Calculated properties

| Formula | System | Theory | Remark | Static isotropic electronic polarizability α_iso [Å^3] |
|---|---|---|---|---|
| gaseous SeBr2 | name: selenium dibromide | ωB97M-V without VV10//ωB97X-D3(BJ) | not checked against measurements | 11.0 |
| gaseous BCl(OEt) | name: chloro(ethoxo)boron | ωB97M-V without VV10//ωB97X-D3(BJ) | not checked against measurements | 9.33 |
| gaseous WF5(OSiMe3) | name: pentafluoro(trimethylsiloxo)tungsten | ωB97M-V without VV10//ωB97X-D3(BJ) | not checked against measurements | 16.8 |
| gaseous Cu(nacnac)(PH3) | name: (N,N'-dimethyl-2,4-pentanediiminato)(phosphine)copper | ωB97M-V without VV10//ωB97X-D3(BJ) | not checked against measurements | 24.5 |
| gaseous Ru(CO)2(PH3) | name: dicarbonyl(phosphine)ruthenium | ωB97M-V without VV10//ωB97X-D3(BJ) | not checked against measurements | 15.4 |
| gaseous ZnMe(NHtBu) | name: (tert-butylamido)(methyl)zinc | ωB97M-V without VV10//ωB97X-D3(BJ) | not checked against measurements | 14.7 |
| gaseous SnCl4(OH2) | name: aquatetrachlorotin | ωB97M-V without VV10//ωB97X-D3(BJ) | not checked against measurements | 15.1 |
| gaseous TiCl3(NH2) | name: amidotrichlorotitanium | ωB97M-V without VV10//ωB97X-D3(BJ) | not checked against measurements | 13.3 |